DFT results

crystal & symmetry & case & theory & lowest optical phonon at the zone centre (negative if imaginary) [cm⁻¹] & mean electronic relative permittivity & long-wavelength refractive index (mean over directions) & birefringence (extraordinary less ordinary index) \\
\hline
LiRbCl$_2$ & P4/nmm & ε_[001] = +0.8%, uniaxial & r2SCAN & 40.42 & 2.433 & 1.560 & -0.017 \\